{"compound": "HfO₂-Al₂O₃-ZrO₂ glass (18.3 mol% Al₂O₃ and 14.2 mol% ZrO₂, balance HfO₂)", "method": "r²SCAN", "remark": "a learned potential made the glass", "DC dielectric constant": 17.634}
{"compound": "Zr₀.₆₃Si₀.₂₂Hf₀.₁₅O₁.₆₉N₀.₂₁ glass", "method": "r²SCAN", "remark": "a learned potential made the glass", "DC dielectric constant": 18.694}
{"compound": "amorphous Si76C24 at 2.428 g/cm³", "method": "r²SCAN", "remark": "a learned potential made the glass", "DC dielectric constant": 19.740}
{"compound": "amorphous Ti30Nb27Zr24Si19 oxide", "method": "r²SCAN", "remark": "a learned potential made the glass", "DC dielectric constant": 19.846}